(0001) surface of β-Si₃N₄ bearing 6.0 NH₂ and 6.0 NH per square nanometer, band of the twist of CH2 bonded to C and Ru (mixed with the rock of CH2 bonded to C and Ru; the higher in wavenumber of 2 such; one mode per cell) at the reacting site after the step Ru(dmbd)(CO)3 → Ru(dmbd)(CO)2* + CO (dmbd = 2,3-dimethylbutadiene), 1.5 nm² cell
functional: r2SCAN+rVV10
remark: such values missed their lab check in r2SCAN+rVV10; the product may have lower forms
harmonic frequency: 841 cm^-1
harmonic band position after H → D exchange: 620 cm^-1

Si(001)-(2×1) surface terminated with hydrogen except at the reaction site, band of the rock of CH3 bonded to Si (2 modes per cell) at the reacting site after the step SiH3CH3(g) → SiH3* + CH3* (at the two atoms of one dimer (bare Si and bare Ge)), 2.4 nm² cell
functional: r2SCAN+rVV10
remark: the product may have lower forms
intensity-weighted band centre (harmonic): 782 cm^-1
harmonic band position after H → D exchange: 610 cm^-1